At the PET-OMat-S (machine-learned potential) level, ordered Sn0.25Si0.25Ge0.5 (P-4m2) shows a volume of 25.7 Å³ per atom.
At the PBE+U level, RbNa2Fe2F7 (I4/mmm) shows a net moment of 0.00 μB per atom.
According to HSE06, yttrium scandium gallium nitride (Y3Sc2GaN6) (P3m1) has a computed smallest direct gap of 2.070 eV.
At the PBE0 level, BrPTi (P-6m2) (-0.75% biaxial strain in the (0001) plane) (remark: doubtful: the step to a band edge, which was taken from another method's bands, may not hold here) shows a computed smallest direct gap of 1.583 eV.
At the WC level, ordered Zr0.75Hf0.25O2 (Pmm2) shows a computed band gap of 4.04 eV.
At the PBEsol level, AsB2Sb (R3m) (+1% uniaxial strain along [0001]) shows a volume of 15.8 Å³ per atom.
At the vdW-DF2 level, yttrium scandium indium nitride (YScInN3) (P3m1) shows an energy of formation of -1.31 eV per atom.
At the r2SCAN+rVV10 level, rhombohedral CrCl3 (R-3) (-0.75% uniaxial strain along [11-20]) shows a lattice constant a of 5.958 Å, a lattice constant c of 17.26 Å, a density of 2.988 g/cm³, a mean distance to the nearest neighbour of 2.342 Å, a shortest distance from Cl to its first shell of neighbours of 2.341 Å and a longest distance from Cl to its first shell of neighbours of 2.346 Å. In the lab, unstrained CrCl3 (FeCl3 type, R-3) shows a = 6 Å. In the lab, unstrained CrCl3 (phase not stated) shows a density of 2.8 g/cm³.
According to LDA, PSe3Sn (P21/c) (-2% uniaxial strain along [100]) (remark: doubtful: the k-points may have missed a band edge, or a crossing of bands) has a mean electron mass of 0.58 electron masses.
At the LDA level, lithium bismuth fluoride (Li2BiF5) (I4/m) (remark: doubtful: the cell may not be fully relaxed; without LO-TO splitting) shows a top optical phonon of 743 cm⁻¹.
According to BLYP, F10Ge3Hf (Pmmm) has a hole mass (harmonic mean over directions) of 1.805 m_e.
At the PBE level, ordered InCl0.5Br0.5 (P4/mmm) shows a volume of 30.3 Å³ per atom.